Q: What does vdW-DF-cx give for the (100) In₃PAsSb surface (space group Imm2) (8.9 Å thick film)?
A: The ionization potential is 4.6 eV.